First-principles data

According to r2SCAN, an O atom (bonded to 1 In and 2 Ga; 2.97 Å from the defect) at interstitial H (charge -1; as a hydroxyl; nearest metals Ga at 2.4 Å, Ga at 2.4 Å, Zn at 2.5 Å, In at 3.1 Å and In at 3.2 Å) in a-InGaZnO4 (cooling rate 3 K/ps) (remark: not checked against measurements; a learned potential made the glass; metals trap two of the electrons, and in HSE06 such forms are almost never as stable as charge +1; includes a lasting rearrangement of the glass; without the cell's charged background, about 0.2 eV higher per unit of positive charge; with the core hole its sign may differ) has an initial-state O 1s core-level binding energy shift relative to the O average in the defect-free film of 0.28 eV and an initial-state contribution to the O 1s binding energy shift, referenced to the same atom with no defect present of 0.26 eV.